Computed values

## LiMgPt2 (space group Fm-3m), (110) surface
DFT-r2SCAN results
electron work function: 4.20 eV

## (100) O4PdRu surface (space group Cmmm, No. 65)
DFT-r2SCAN results
electron work function: 6.46 eV